Calculated properties

HSE06 on r2SCAN geometries gives an O atom (of a hydroxyl; neighbours Zn at 2.09 Å (which has 5 O), In at 2.18 Å (6 O), Zn at 2.28 Å (4 O); H at 0.972 Å; 0.97 Å from the defect) at interstitial H (charge -1; as a hydroxyl; nearest metals Zn at 2.6 Å, Zn at 2.7 Å, In at 2.7 Å, Ga at 3.1 Å and Ga at 3.3 Å) in amorphous-phase InGaZnO<sub>4</sub> (remark: such values missed their lab check; a learned potential made the glass; metals trap two of the electrons, and in HSE06 such forms are almost never as stable as charge +1; includes a lasting rearrangement of the glass) a C_Q (e²qQ/h) of ¹⁷O of -6.04 MHz and a η<sub>Q</sub> of 0.39.